Simulation summary

1. MgSi$_2$B$_2$O$_8$ (Pnma, no. 62): r²SCAN electronic permittivity 2.68, lowest optical vibration at Γ 107 cm⁻¹, highest vibration at Γ, with the longitudinal shift 1338 cm⁻¹, mean frequency of the polar vibrations 330 cm⁻¹
2. Sc$_2$Nb$_2$SnC$_3$ (P6$_3$/mmc, no. 194): PBEsol bulk modulus 165 GPa
3. HgAl$_2$SiSb$_4$ (I-4, no. 82), (103) surface: r²SCAN surface energy 0.59 J/m2
4. AgTe$_2$ (Pa-3, no. 205), (201) surface: r²SCAN+rVV10 work function 5.00 eV
5. Ni$_2$Te (Pnma, no. 62): r²SCAN energy of formation -0.05 eV/atom
6. Ca$_5$Co$_2$Sc$_2$O$_{12}$ (C2, no. 5): r²SCAN+U shear modulus 66 GPa, Young's modulus 167 GPa
7. LiNbO3-type magnesium metatitanate (R3c, no. 161): HSE06 computed band gap 5.11 eV; vs lab value: MgTiO3 (R-3): band gap = 3.7 eV (298 K)
8. Cr$_3$MoO$_6$ (R3, no. 146): r²SCAN largest atomic moment 2.44 μB, magnetisation 0.00 T, lead of parallel spins over the best other order -155 meV per magnetic atom
9. ScGa7N8 (Cm): r²SCANh (remark: without LO-TO splitting) top optical phonon 724 cm-1
10. Li$_5$Cu$_2$Si$_2$ (P-3m1, no. 164), (0001) surface: r²SCAN work function 2.79 eV
11. Al1 Ge1 K2 Na1 S5 (No. 1): r²SCAN volume 29.9 Å³/atom
12. 2H-SnS2 (P-3m1), carriers: holes: a thermal average over PBEsol's bands (fitted to HSE06's) holes' conductivity mass on HSE06's bands 1.053 mₑ
13. Ni$_3$Zn$_3$Ge$_4$ (Im-3m, no. 229): r²SCAN energy of formation -0.12 eV/atom
14. RbNaMgSb (P4/nmm, no. 129): r²SCAN shear modulus 10 GPa, Young's modulus 24 GPa
15. Cs3GeTe3 (C2/c): Boltzmann transport with scattering in proportion to the density of states (r²SCAN's bands fitted to HSE06's, with spin-orbit coupling) Seebeck coefficient with 10²¹ electrons per cm³ at 600 K, with scattering in proportion to the density of states -6 μV/K, Seebeck coefficient with 10²¹ holes per cm³ at 600 K, with scattering in proportion to the density of states 101 μV/K
16. Au2SnSb (P63/mmc): r²SCAN spin polarisation of the current, negative for the minority spin 0.00 %, lowest plasma frequency of any direction 6.23 eV, highest plasma frequency of any direction 6.57 eV, resistivity times mean free path 12.0 10⁻¹⁶ Ω m², resistivity times mean free path, along the best axis 11.6 10⁻¹⁶ Ω m², resistivity times mean free path, along the worst axis 12.8 10⁻¹⁶ Ω m²